Calculated properties

Crystal & Space group & Method & Result \\
\hline
CuCo2Ge2 & Pmma & r²SCAN & G-modulus 92 GPa; Young's modulus E 235 GPa \\
Ru7Sc4Ge6 & Im-3m & r²SCAN & volumetric mass density 8.24 g cm⁻³; ΔE vs. competing phases 11 meV atom⁻¹; energy of cohesion 5.55 eV/atom; DOS at the Fermi level 0.67 per eV per atom \\
Ni3Er2B6 & Cmmm & r²SCAN & G-modulus 151 GPa; Young's modulus E 362 GPa \\
ordered Mg0.6Hg0.4Se(30-2) surface & C2 & r²SCAN & E_vac − E_VBM 6.10 eV \\